At the OFR2 level, La$_{3}$C (#166) shows an energy of formation of -0.1 eV/atom.
According to vdW-DF-cx, VZr$_{3}$Ti$_{2}$N$_{6}$ (#164) (remark: doubtful: it includes the strain energy of another functional's geometry) has an energy of formation of -2.0 eV/atom.
At the SevenNet-0 (machine-learned potential) level, MgIrZn$_{2}$ (#123) shows an energy of formation of -0.3 eV/atom.
According to SCAN, LaCu$_{2}$P$_{2}$ (#139) has an energy of formation of -0.8 eV/atom.